Simulation summary

Q: What does HSE06+D3(BJ) give for ordered WS<sub>1.5</sub>Te<sub>0.5</sub> (No. 6)?
A: The calculated band gap is 1.2 eV.